Calculated properties

Within ωB97X-D3(BJ), gaseous Hf(MeCp)(NMe2)2 (name: bis(dimethylamido)(methylcyclopentadienyl)hafnium) is found to have a θ_N-Hf-N of 113 deg.